AM05 predicts that Cu2MgO6W [R3] (remark: doubtful: it includes the strain energy of another functional's geometry) has a formation energy of -1.54 eV per atom.

rVV10 gives S6SnTaTi [P3m1] a formation energy of -0.99 eV per atom.

SevenNet-0 (machine-learned potential) predicts that N4Sc4Zr [I4/m] has a formation energy of -1.74 eV per atom.

HSE06 gives La2LiS8Y3 [P1] a formation energy of -2.23 eV per atom.